First-principles data

formula; space group; case; functional; remark; result
PdNiSc2; #123; superlattice period 4 + 4; PBEsol; -; density of states within about 0.4 eV of the Fermi energy 0.719 states/eV per atom
PdIrHf2Si2; #26; superlattice period 1 + 1; PBEsol; -; density of states within about 0.4 eV of the Fermi energy 0.507 states/eV per atom
A15 V3Ga; Pm-3n; -; PBEsol; -; "density of states within about 0.4 eV of the Fermi energy 1.462 states/eV per atom; electron spin polarization in an energy window around E_F -4.09 %; maximum local spin moment 0.174 μ_B"
Ru2CoSb; #123; -; AM05; not the ground state; "density of states within about 0.4 eV of the Fermi energy 1.444 states/eV per atom; electron spin polarization in an energy window around E_F -34.39 %; maximum local spin moment 1.351 μ_B"
Lu2SbAs; #166; -; r2SCAN; -; density of states within about 0.4 eV of the Fermi energy 0.127 states/eV per atom
VZn2S4; #82; -; optPBE-vdW; -; "density of states within about 0.4 eV of the Fermi energy 0.313 states/eV per atom; electron spin polarization in an energy window around E_F 93.50 %; maximum local spin moment 0.997 μ_B"
BiGd4SbO4; #123; superlattice period 1 + 1; SOGGA; -; "density of states within about 0.4 eV of the Fermi energy 0.145 states/eV per atom; electron spin polarization in an energy window around E_F -8.26 %; maximum local spin moment 6.774 μ_B"
Zn2AuPtLa; #129; -; mBEEF; -; density of states within about 0.4 eV of the Fermi energy 0.560 states/eV per atom
PdTeSe; #156; superlattice period 1 + 1; HSE06+D3(BJ); -; "density of states within about 0.4 eV of the Fermi energy 0.345 states/eV per atom; modulus of rigidity (Hill average) 30.51 GPa; VRH Young's modulus 82.14 GPa; ν_H 0.346; longitudinal sound velocity v_l (polycrystalline) 3.926 km s⁻¹; v_t (polycrystal) 1.904 km s⁻¹"
BaAuSn; Pnma; -; r2SCAN+SOC; -; density of states within about 0.4 eV of the Fermi energy 0.558 states/eV per atom
Ir6NbTa; #164; superlattice period 2 + 2; LDA; -; density of states within about 0.4 eV of the Fermi energy 0.430 states/eV per atom
TiV2MoN2; Imm2; -; SG4; -; density of states within about 0.4 eV of the Fermi energy 0.668 states/eV per atom